First-principles data

| formula | symmetry | system | theory | result | expt. |
|---|---|---|---|---|---|
| NiCN2 | Cmcm | - | r2SCAN | max. atomic spin moment ms 1.486 μB | - |
| Cr2TeO6 | P42/mnm | spins ferromagnetic | MS2 | max. atomic spin moment ms 2.809 μB | Cr2TeO6 (tetragonal, P42/mnm): ordered moment 2.5 μB (for Cr, neutron diffraction) |
| MnBeSe2 | P-4m2 | spins 120° spiral | PBEsol+U | max. atomic spin moment ms 4.527 μB; energy relative to the ferromagnetically initialized state -46.88 meV per Mn atom | - |
| Mn3Cu3Se8 | R-3m | spins up-up-down | HSE06 | max. atomic spin moment ms 3.537 μB | - |
| CaMg2NiSe4 | Fmmm | - | HSE06 | max. atomic spin moment ms 1.495 μB | - |
| Li3NpSe4 | Fmmm | - | HSE06 | max. atomic spin moment ms 2.596 μB | - |
| CrNiF6 | R-3 | - | r2SCAN | max. atomic spin moment ms 1.824 μB | - |
| Ta3NbCo8Ga4 | Pm-3m | spins alternating (110) planes | r2SCAN | max. atomic spin moment ms 1.059 μB | - |
| Tl2MnSnTe4 | I-42m | +1% biaxial strain in the (001) plane | HSE06 | max. atomic spin moment ms 4.482 μB | - |
| PbMn2F6 | P-31m | - | HLE17 | max. atomic spin moment ms 4.709 μB | - |
| Cu4MnTe4 | I-42m | - | HSE03 | max. atomic spin moment ms 4.234 μB | - |
| CsOsF6 | R-3m | +1% uniaxial strain along [1-100], other dimensions held | HSE06 | max. atomic spin moment ms 2.354 μB; strain energy per atom -0.122 meV per atom; uniaxial stress (tension positive) 0.238 GPa | - |